Calculated properties

- GaIn$_{2}$P$_{3}$Y$_{6}$ (space group C2/m, No. 12), +0.5% (010) biaxial strain: HSE06 average DOS within approximately ±0.4 eV of the Fermi level 0.377 states/eV per atom, strain energy 0.556 meV atom⁻¹, mean in-plane stress (negative in compression) 0.650 GPa
- NbNi$_{2}$Ta$_{3}$ (space group Amm2, No. 38): r2SCAN average DOS within approximately ±0.4 eV of the Fermi level 0.854 states/eV per atom, maximum phonon frequency at Γ (simulation cell) 239.6 cm^-1, alloy formation enthalpy from the Fmmm parent compounds Ta$_{2}$Ni and Nb$_{2}$Ni 0.210 meV atom⁻¹
- CN$_{5}$Ti$_{6}$ (space group P$\bar{3}$1m, No. 162): PBEsol average DOS within approximately ±0.4 eV of the Fermi level 0.346 states/eV per atom, polycrystalline shear modulus in the Voigt-Reuss-Hill approximation 159.8 GPa, VRH Young's modulus 404.6 GPa, elastic modulus C$_{11}$ 567.4 GPa, elastic modulus C$_{12}$ 165.1 GPa, elastic modulus C$_{13}$ 119.3 GPa
- MoNb$_{2}$Ta$_{4}$ (space group Cmmm, No. 65): PBEsol average DOS within approximately ±0.4 eV of the Fermi level 0.946 states/eV per atom, polycrystalline shear modulus in the Voigt-Reuss-Hill approximation 48.63 GPa, VRH Young's modulus 135.1 GPa, maximum phonon frequency at Γ (simulation cell) 319.1 cm^-1, alloy formation enthalpy from the P6/mmm parent compounds Ta$_{4}$Nb$_{3}$ and Ta$_{4}$Mo$_{3}$ -4.545 meV atom⁻¹, Hill-averaged Poisson ratio 0.389
- CrPdPt$_{4}$ (space group Pmmm, No. 47): HSE06 average DOS within approximately ±0.4 eV of the Fermi level 0.704 states/eV per atom, spin polarization near the Fermi level 51.09 %, maximum spin magnetic moment on a single atom 3.431 Bohr magnetons
- Ge$_{2}$SnZr$_{3}$ (space group P3m1, No. 156): r2SCAN average DOS within approximately ±0.4 eV of the Fermi level 0.626 states/eV per atom
- CaMg$_{3}$N$_{4}$Rh$_{4}$ (space group I$\bar{4}$2m, No. 121): PBEsol average DOS within approximately ±0.4 eV of the Fermi level 0.379 states/eV per atom, polycrystalline shear modulus in the Voigt-Reuss-Hill approximation 43.16 GPa, VRH Young's modulus 117.2 GPa, alloy formation enthalpy from the P42/mmc parent compounds CaRhN and MgRhN -0.216 meV atom⁻¹, Hill-averaged Poisson ratio 0.358
- CuSiZr (space group P$\bar{6}$m2, No. 187): rev-vdW-DF2 average DOS within approximately ±0.4 eV of the Fermi level 0.577 states/eV per atom
- molybdenum(IV) sulfide (space group R$\bar{3}$m, No. 166): HSE06 average DOS within approximately ±0.4 eV of the Fermi level 0.321 states/eV per atom
- C$_{4}$MoSi$_{2}$Ti$_{5}$ (space group P3m1, No. 156): PBEsol average DOS within approximately ±0.4 eV of the Fermi level 0.316 states/eV per atom, polycrystalline shear modulus in the Voigt-Reuss-Hill approximation 150.3 GPa, VRH Young's modulus 364.1 GPa, elastic modulus C$_{11}$ 385.4 GPa, elastic modulus C$_{12}$ 102.1 GPa, elastic modulus C$_{13}$ 134.7 GPa
- HfIn$_{6}$Sc$_{4}$Ti (space group I4/mmm, No. 139): WC average DOS within approximately ±0.4 eV of the Fermi level 0.901 states/eV per atom, maximum spin magnetic moment on a single atom 0.001 Bohr magnetons
- Fe2Co4NiPtB4 (space group Amm2): AM05 average DOS within approximately ±0.4 eV of the Fermi level 0.937 states/eV per atom, spin polarization near the Fermi level -50.28 %, maximum spin magnetic moment on a single atom 2.160 Bohr magnetons
- Nb4TeS7 (space group P3m1): rSCAN average DOS within approximately ±0.4 eV of the Fermi level 0.522 states/eV per atom
- Cd$_{3}$La$_{2}$Zn (space group P$\bar{6}$m2, No. 187): PBEsol average DOS within approximately ±0.4 eV of the Fermi level 0.721 states/eV per atom, polycrystalline shear modulus in the Voigt-Reuss-Hill approximation 29.10 GPa, VRH Young's modulus 74.04 GPa, maximum phonon frequency at Γ (simulation cell) 149.1 cm^-1, alloy formation enthalpy from the P6/mmm parent compounds LaCd$_{2}$ and LaZn$_{2}$ 20.55 meV atom⁻¹, Hill-averaged Poisson ratio 0.272
- disodium diselenide (space group P6$_{3}$/mmc, No. 194), at the lattice parameters of NaS: r2SCAN average DOS within approximately ±0.4 eV of the Fermi level 0.359 states/eV per atom
- CuMgPtZn$_{3}$ (space group Amm2, No. 38): LDA average DOS within approximately ±0.4 eV of the Fermi level 0.347 states/eV per atom
- CdGeO$_{4}$Pb (space group Pmc2$_{1}$, No. 26), +0.8% (100) biaxial strain: PBEsol average DOS within approximately ±0.4 eV of the Fermi level 0.132 states/eV per atom, strain energy 0.506 meV atom⁻¹, mean in-plane stress (negative in compression) 0.774 GPa
- Al$_{2}$Ru$_{3}$Ti (space group P$\bar{3}$m1, No. 164): r2SCAN average DOS within approximately ±0.4 eV of the Fermi level 0.596 states/eV per atom, polycrystalline shear modulus in the Voigt-Reuss-Hill approximation 116.3 GPa, VRH Young's modulus 297.9 GPa, maximum phonon frequency at Γ (simulation cell) 347.7 cm^-1, alloy formation enthalpy from the Pm$\bar{3}$m parent compounds RuAl and RuTi -51.44 meV atom⁻¹, Hill-averaged Poisson ratio 0.281
- hexagonal ZrO (space group P-62m): r2SCAN average DOS within approximately ±0.4 eV of the Fermi level 0.053 states/eV per atom, maximum phonon frequency at Γ (simulation cell) 529.0 cm^-1
- Cu$_{3}$TaZn$_{2}$ (space group P4/mmm, No. 123): SCAN average DOS within approximately ±0.4 eV of the Fermi level 0.401 states/eV per atom
- arsenic monoselenide (space group C2/m, No. 12), at the lattice parameters of AuSe: vdW-DF3-opt2 average DOS within approximately ±0.4 eV of the Fermi level 0.553 states/eV per atom
- S$_{8}$SnTiWZr (space group P$\bar{1}$, No. 2): PBEsol average DOS within approximately ±0.4 eV of the Fermi level 0.355 states/eV per atom, polycrystalline shear modulus in the Voigt-Reuss-Hill approximation 25.90 GPa, VRH Young's modulus 62.75 GPa, maximum phonon frequency at Γ (simulation cell) 356.6 cm^-1, Hill-averaged Poisson ratio 0.211, polycrystalline longitudinal sound velocity 3.941 km/s
- Sc3Ti2GaCo6 (space group Immm): vdW-DF-C09 average DOS within approximately ±0.4 eV of the Fermi level 0.713 states/eV per atom, spin polarization near the Fermi level 10.77 %, maximum spin magnetic moment on a single atom 0.308 Bohr magnetons
- CoMo$_{4}$Ru$_{3}$W$_{2}$ (space group Amm2, No. 38): r2SCAN+rVV10 average DOS within approximately ±0.4 eV of the Fermi level 0.744 states/eV per atom, spin polarization near the Fermi level -17.71 %, maximum spin magnetic moment on a single atom 1.923 Bohr magnetons
- LaCeIr2Ga6 (space group Amm2): r2SCAN average DOS within approximately ±0.4 eV of the Fermi level 1.062 states/eV per atom, alloy formation enthalpy from the I4mm parent compounds LaIrGa$_{3}$ and CeIrGa$_{3}$ 5.479 meV atom⁻¹
- Al$_{3}$MoTi$_{2}$ (space group P2/m, No. 10): HISS average DOS within approximately ±0.4 eV of the Fermi level 0.448 states/eV per atom
- InGaAl4N5As (space group Cm): HSE06 average DOS within approximately ±0.4 eV of the Fermi level 0.026 states/eV per atom, alloy formation enthalpy from the Cm parent compounds Ga$_{2}$Al$_{4}$N$_{5}$As and In$_{2}$Al$_{4}$N$_{5}$As -12.54 meV atom⁻¹
- Ga$_{4}$HfSb$_{4}$Sc$_{3}$ (space group I4mm, No. 107), at the lattice parameters of HfTi$_{3}$Ga$_{4}$Sb$_{4}$: HSE06 average DOS within approximately ±0.4 eV of the Fermi level 0.426 states/eV per atom
- La$_{6}$N$_{4}$SSe (space group C2/m, No. 12): PBEsol average DOS within approximately ±0.4 eV of the Fermi level 0.250 states/eV per atom
- Cu$_{2}$InMgZr$_{8}$ (space group I4/mmm, No. 139): HISS average DOS within approximately ±0.4 eV of the Fermi level 0.562 states/eV per atom
- La$_{4}$NiPt$_{3}$Si$_{4}$ (space group C2, No. 5): HSE06 average DOS within approximately ±0.4 eV of the Fermi level 0.510 states/eV per atom
- TaNbCr4C4N2 (space group Imm2): PBEsol average DOS within approximately ±0.4 eV of the Fermi level 0.361 states/eV per atom, polycrystalline shear modulus in the Voigt-Reuss-Hill approximation 230.6 GPa, VRH Young's modulus 565.8 GPa, maximum phonon frequency at Γ (simulation cell) 699.1 cm^-1, alloy formation enthalpy from the Amm2 parent compounds NbCr$_{2}$C$_{2}$N and TaCr$_{2}$C$_{2}$N 0.267 meV atom⁻¹, Hill-averaged Poisson ratio 0.227